{"formula": "BiSnCsBr6", "sg": "No. 162", "xc": "PET-OMAD-S+D3(BJ) (machine-learned potential)", "Hill shear modulus [GPa]": 1.83, "isotropic Young's modulus in the Voigt–Reuss–Hill (VRH) scheme [GPa]": 5.22, "max. Γ phonon freq. (computed cell) [cm⁻¹]": 185.5, "total-energy difference E − E(ordered P312) [meV per atom]": 36.95, "Poisson's ratio (Voigt–Reuss–Hill average)": 0.427, "longitudinal wave velocity of the polycrystalline aggregate [km/s]": 1.735}
{"formula": "Ni4Ir", "sg": "No. 139", "xc": "SevenNet-l3i5 (machine-learned potential)", "Hill shear modulus [GPa]": 82.79, "isotropic Young's modulus in the Voigt–Reuss–Hill (VRH) scheme [GPa]": 219.9, "elastic stiffness coefficient c11 [GPa]": 367.7, "elastic stiffness coefficient c12 [GPa]": 110.5, "elastic stiffness coefficient c13 [GPa]": 187.1, "elastic stiffness coefficient c33 [GPa]": 234.4}
{"formula": "AlNi4Y2Si3", "sg": "No. 115", "xc": "PET-OMat-S (machine-learned potential)", "Hill shear modulus [GPa]": 59.02, "isotropic Young's modulus in the Voigt–Reuss–Hill (VRH) scheme [GPa]": 153.9, "elastic stiffness coefficient c11 [GPa]": 209.5, "elastic stiffness coefficient c12 [GPa]": 66.92, "elastic stiffness coefficient c13 [GPa]": 110.9, "elastic stiffness coefficient c33 [GPa]": 183.4}
{"formula": "Ga2SeS", "sg": "No. 11", "xc": "PET-OMAD-S+D3(BJ) (machine-learned potential)", "Hill shear modulus [GPa]": 23.11, "isotropic Young's modulus in the Voigt–Reuss–Hill (VRH) scheme [GPa]": 58.13, "Poisson's ratio (Voigt–Reuss–Hill average)": 0.258}
{"formula": "Fe6ZrGe4Si2", "sg": "No. 191", "xc": "PET-OMat-S (machine-learned potential)", "Hill shear modulus [GPa]": 77.43, "isotropic Young's modulus in the Voigt–Reuss–Hill (VRH) scheme [GPa]": 194.3, "Poisson's ratio (Voigt–Reuss–Hill average)": 0.255, "longitudinal wave velocity of the polycrystalline aggregate [km/s]": 5.598, "speed of sound (shear waves, polycrystal) [km/s]": 3.213, "Debye temperature ΘD from the average sound velocity [K]": 450.0}
{"formula": "Cd2PbO4", "sg": "Pbam", "xc": "r2SCAN", "Hill shear modulus [GPa]": 42.99, "isotropic Young's modulus in the Voigt–Reuss–Hill (VRH) scheme [GPa]": 116.8, "Poisson's ratio (Voigt–Reuss–Hill average)": 0.358, "longitudinal wave velocity of the polycrystalline aggregate [km/s]": 4.728, "speed of sound (shear waves, polycrystal) [km/s]": 2.224}
{"formula": "Hg2Cd5S7", "sg": "No. 160", "xc": "Stillinger-Weber (force field)", "Hill shear modulus [GPa]": 36.00, "isotropic Young's modulus in the Voigt–Reuss–Hill (VRH) scheme [GPa]": 90.75, "elastic stiffness coefficient c11 [GPa]": 114.3, "elastic stiffness coefficient c12 [GPa]": 38.72, "elastic stiffness coefficient c13 [GPa]": 35.84, "elastic stiffness coefficient c33 [GPa]": 118.7}
{"formula": "WHfCSi", "sg": "No. 160", "xc": "MACE-MPA-0 (machine-learned potential)", "Hill shear modulus [GPa]": 62.01, "isotropic Young's modulus in the Voigt–Reuss–Hill (VRH) scheme [GPa]": 162.0, "elastic stiffness coefficient c11 [GPa]": 276.7, "elastic stiffness coefficient c12 [GPa]": 104.6, "elastic stiffness coefficient c13 [GPa]": 88.63, "elastic stiffness coefficient c33 [GPa]": 175.4}
{"formula": "Ba3Ta2O3S4", "sg": "P63", "xc": "CHGNet 0.3.0 (machine-learned potential)", "Hill shear modulus [GPa]": 7.11, "isotropic Young's modulus in the Voigt–Reuss–Hill (VRH) scheme [GPa]": 19.99, "elastic stiffness coefficient c11 [GPa]": 41.91, "elastic stiffness coefficient c12 [GPa]": 36.88, "elastic stiffness coefficient c13 [GPa]": 24.85, "elastic stiffness coefficient c33 [GPa]": 62.92}
{"formula": "CuTlS2", "sg": "P-4m2", "xc": "PBEsol", "Hill shear modulus [GPa]": 22.06, "isotropic Young's modulus in the Voigt–Reuss–Hill (VRH) scheme [GPa]": 59.63, "elastic stiffness coefficient c11 [GPa]": 105.2, "elastic stiffness coefficient c12 [GPa]": 38.04, "elastic stiffness coefficient c13 [GPa]": 58.16, "elastic stiffness coefficient c33 [GPa]": 83.78}
{"formula": "Cr2Cu4Al5In3", "sg": "C2", "xc": "PET-OMat-S (machine-learned potential)", "Hill shear modulus [GPa]": 29.24, "isotropic Young's modulus in the Voigt–Reuss–Hill (VRH) scheme [GPa]": 78.69, "Poisson's ratio (Voigt–Reuss–Hill average)": 0.345, "longitudinal wave velocity of the polycrystalline aggregate [km/s]": 4.588, "speed of sound (shear waves, polycrystal) [km/s]": 2.229, "Debye temperature ΘD from the average sound velocity [K]": 290.7}
{"formula": "MnNiSrGe2", "sg": "No. 119", "xc": "MACE-MPA-0 (machine-learned potential)", "Hill shear modulus [GPa]": 39.45, "isotropic Young's modulus in the Voigt–Reuss–Hill (VRH) scheme [GPa]": 99.09, "elastic stiffness coefficient c11 [GPa]": 122.5, "elastic stiffness coefficient c12 [GPa]": 19.72, "elastic stiffness coefficient c13 [GPa]": 56.20, "elastic stiffness coefficient c33 [GPa]": 102.1}
{"formula": "ZrSe", "sg": "No. 194", "xc": "PET-OMat-S (machine-learned potential)", "Hill shear modulus [GPa]": 85.77, "isotropic Young's modulus in the Voigt–Reuss–Hill (VRH) scheme [GPa]": 208.6, "elastic stiffness coefficient c11 [GPa]": 203.2, "elastic stiffness coefficient c12 [GPa]": 75.06, "elastic stiffness coefficient c13 [GPa]": 74.36, "elastic stiffness coefficient c33 [GPa]": 251.8}
{"formula": "Sn2ScLiO6", "sg": "No. 146", "xc": "PBEsol", "Hill shear modulus [GPa]": 73.79, "isotropic Young's modulus in the Voigt–Reuss–Hill (VRH) scheme [GPa]": 188.6, "elastic stiffness coefficient c11 [GPa]": 247.4, "elastic stiffness coefficient c12 [GPa]": 103.3, "elastic stiffness coefficient c13 [GPa]": 89.07}
{"formula": "AlCo2RuC", "sg": "No. 123", "xc": "MACE-MPA-0 (machine-learned potential)", "Hill shear modulus [GPa]": 97.57, "isotropic Young's modulus in the Voigt–Reuss–Hill (VRH) scheme [GPa]": 254.7, "elastic stiffness coefficient c11 [GPa]": 371.7, "elastic stiffness coefficient c12 [GPa]": 140.9, "elastic stiffness coefficient c13 [GPa]": 129.8, "elastic stiffness coefficient c33 [GPa]": 417.7}
{"formula": "ZnSrOTe", "sg": "No. 186", "xc": "MACE-MPA-0 (machine-learned potential)", "Hill shear modulus [GPa]": 20.43, "isotropic Young's modulus in the Voigt–Reuss–Hill (VRH) scheme [GPa]": 52.76, "elastic stiffness coefficient c11 [GPa]": 82.53, "elastic stiffness coefficient c12 [GPa]": 33.75, "elastic stiffness coefficient c13 [GPa]": 22.83, "elastic stiffness coefficient c33 [GPa]": 62.30}
{"formula": "Ti3Ge", "sg": "No. 223", "xc": "MACE-MPA-0 (machine-learned potential)", "Hill shear modulus [GPa]": 70.97, "isotropic Young's modulus in the Voigt–Reuss–Hill (VRH) scheme [GPa]": 183.3, "elastic stiffness coefficient c11 [GPa]": 254.7, "elastic stiffness coefficient c12 [GPa]": 92.82, "elastic stiffness coefficient c44 [GPa]": 65.00, "Poisson's ratio (Voigt–Reuss–Hill average)": 0.292}
{"formula": "Mg5CdSSe5", "sg": "No. 156", "xc": "PBEsol", "Hill shear modulus [GPa]": 14.90, "isotropic Young's modulus in the Voigt–Reuss–Hill (VRH) scheme [GPa]": 40.67, "elastic stiffness coefficient c11 [GPa]": 71.91, "elastic stiffness coefficient c12 [GPa]": 42.88, "elastic stiffness coefficient c13 [GPa]": 37.09}
{"formula": "Al2Mg2O5", "sg": "No. 194", "xc": "MACE-MPA-0 (machine-learned potential)", "Hill shear modulus [GPa]": 54.52, "isotropic Young's modulus in the Voigt–Reuss–Hill (VRH) scheme [GPa]": 147.5, "elastic stiffness coefficient c11 [GPa]": 240.3, "elastic stiffness coefficient c12 [GPa]": 171.2, "elastic stiffness coefficient c13 [GPa]": 98.77, "elastic stiffness coefficient c33 [GPa]": 288.4}
{"formula": "NiK2H4", "sg": "No. 139", "xc": "r2SCAN", "Hill shear modulus [GPa]": 8.97, "isotropic Young's modulus in the Voigt–Reuss–Hill (VRH) scheme [GPa]": 23.03, "elastic stiffness coefficient c11 [GPa]": 28.53, "elastic stiffness coefficient c12 [GPa]": 10.76, "elastic stiffness coefficient c13 [GPa]": 11.43}
{"formula": "Ga6InAs5Sb2", "sg": "No. 44", "xc": "PET-MAD-S 1.6 (machine-learned potential)", "Hill shear modulus [GPa]": 34.27, "isotropic Young's modulus in the Voigt–Reuss–Hill (VRH) scheme [GPa]": 85.72, "Poisson's ratio (Voigt–Reuss–Hill average)": 0.251, "theoretical Vickers hardness (Hv, empirical model) [GPa]": 5.175, "longitudinal wave velocity of the polycrystalline aggregate [km/s]": 4.365, "speed of sound (shear waves, polycrystal) [km/s]": 2.518}
{"formula": "AlLaSe3", "sg": "No. 221", "xc": "SevenNet-l3i5 (machine-learned potential)", "Hill shear modulus [GPa]": 38.31, "isotropic Young's modulus in the Voigt–Reuss–Hill (VRH) scheme [GPa]": 98.49, "elastic stiffness coefficient c11 [GPa]": 143.9, "elastic stiffness coefficient c12 [GPa]": 42.86, "elastic stiffness coefficient c44 [GPa]": 31.79, "Poisson's ratio (Voigt–Reuss–Hill average)": 0.285}
{"formula": "Zn3Ni6V2Ta", "sg": "No. 65", "xc": "PET-OMat-S (machine-learned potential)", "Hill shear modulus [GPa]": 73.48, "isotropic Young's modulus in the Voigt–Reuss–Hill (VRH) scheme [GPa]": 193.3, "Poisson's ratio (Voigt–Reuss–Hill average)": 0.316, "longitudinal wave velocity of the polycrystalline aggregate [km/s]": 5.418, "speed of sound (shear waves, polycrystal) [km/s]": 2.813, "Debye temperature ΘD from the average sound velocity [K]": 405.1}
{"formula": "Hg7CdS6Se2", "sg": "No. 156", "xc": "MACE-MPA-0 (machine-learned potential)", "Hill shear modulus [GPa]": 14.07, "isotropic Young's modulus in the Voigt–Reuss–Hill (VRH) scheme [GPa]": 38.28, "elastic stiffness coefficient c11 [GPa]": 64.88, "elastic stiffness coefficient c12 [GPa]": 39.18, "elastic stiffness coefficient c13 [GPa]": 31.05, "elastic stiffness coefficient c33 [GPa]": 78.68}